First-principles data

Within HSE06+D3, monoclinic ordered Bi2Te2Se0.5S0.5 (No. 10) is found to have a shortest distance from Bi to its first shell of neighbours of 3.010 Å and a longest distance from Bi to its first shell of neighbours of 3.070 Å. Within rev-vdW-DF2, monoclinic BiBr3 (No. 14) is found to have a shortest distance from Bi to its first shell of neighbours of 2.889 Å and a longest distance from Bi to its first shell of neighbours of 2.897 Å. Within rev-vdW-DF2, monoclinic Bi2Te3 (No. 12) is found to have a shortest distance from Bi to its first shell of neighbours of 2.981 Å and a longest distance from Bi to its first shell of neighbours of 3.391 Å.